First-principles data

Hf at the Cu(111)‖3C-SiC(111) coincidence interface, SiC being Si-terminated, areal solute density 1/0.72 nm⁻², commensurate 13:9 surface cells, θ = 13.9°, ε(SiC) = -1.4%, -1.4% by r²SCAN (remark: this method missed its lab check; an idealized interface, with no sites tried inside the SiC; the conductor would break within itself first; includes a transfer of charge that parted faces wouldn't have) => effect of solute on work of separation, per solute atom, Rice-Wang (positive = cohesion-enhancing, negative = embrittling), SiC-side fracture surface carrying the solute 0.93 eV, solute effect on work of separation, ΔW_sep per unit area, solute on the SiC cleavage surface 0.21 J m-2
Si at the fcc Cu Σ19(331)[1-10] symmetric tilt grain boundary, areal solute density 1/1.11 nm⁻² by GGA-PBEsol (remark: only its sign in r2SCAN was checked against measurements) => Rice-Wang change in work of separation per solute atom, solute at its most stable site on either fracture surface (negative if embrittling) -0.18 eV
interstitial N at the coincidence interface of B20 CoSi(001) with two sheets of graphene, 1 solute per 0.77 nm², 4:15 surface-cell coincidence, twist 15°, graphene strain 0.8% and -3% by rev-vdW-DF2 (remark: the same calculation in r2SCAN missed its lab check; an idealized interface, with no sites tried inside the graphene; the interface was relaxed in a higher electronic state) => effect of solute on work of separation, per solute atom, Rice-Wang (positive = cohesion-enhancing, negative = embrittling), CoSi-side fracture surface carrying the solute -0.04 eV